Computed values

Sc2SiGeS6 in R3 by rev-vdW-DF2 (remark: doubtful: it includes the strain energy of another functional's geometry) -> formation energy -1.3 eV per atom
W3TiV2C6 in P3m1 by PBEsol -> formation energy -0.3 eV per atom
SrSnO3 in C2/m by BLYP (remark: doubtful: it includes the strain energy of another functional's geometry) -> formation energy -2.1 eV per atom
Sr4Cd in Pm-3m by vdW-DF2 -> formation energy -0.1 eV per atom
Hf3Ru2Ni in P4/mmm by r2SCAN+rVV10 -> formation energy -0.7 eV per atom
RaMgPH in P3m1 by PBEsol+SOC (remark: doubtful: it includes the strain energy of another functional's geometry) -> formation energy -0.7 eV per atom
Ag4Cd2Si2SeS7 in Pm by r2SCAN -> formation energy -0.6 eV per atom
GeHf3C3Sn in Amm2 by PET-OMat-S (machine-learned potential) -> formation energy 0.2 eV per atom